Calculated properties

CaBiO3 (P21/c), (100) surface by r²SCAN+rVV10 → surface formation energy 0.99 J/m^2
Y3Pt4Ge6 (201) (P21/m, monoclinic) by DFT (r2SCAN) → surface formation energy 1.22 J/m^2
ordered Hf0.125Zr0.875 (21-31) (P-6m2, hexagonal) by DFT (r2SCAN) → surface formation energy 1.89 J/m^2
double perovskite Ba2ZnMoO6 (110) by r²SCAN+rVV10 → surface formation energy 1.12 J/m^2
Zr10NiSnSb4 (301) (I422, tetragonal), non-spin-polarized by DFT (r2SCAN) → surface formation energy 1.55 J/m^2
Sr5Rh14B10 (Fmmm), (111) surface by DFT (r2SCAN) → surface formation energy 1.69 J/m^2
Ba3BiO (211) (Pm-3m, cubic) by DFT (r2SCAN) → surface formation energy 0.35 J/m^2
olivine lithium manganese arsenate (010) by r²SCAN+U → surface formation energy 0.75 J/m^2
Sc4FeAl3 (321) (Im-3m, cubic) by DFT (r2SCAN) → surface formation energy 1.57 J/m^2
Y5Cd4Al (112) (P4/mmm, tetragonal) by DFT (r2SCAN) → surface formation energy 1.19 J/m^2
Y3CuO (001) (Cmcm, orthorhombic) by DFT (r2SCAN) → surface formation energy 1.14 J/m^2
Sc4Bi3Se (010) (Cmmm, orthorhombic) by DFT (r2SCAN) → surface formation energy 0.49 J/m^2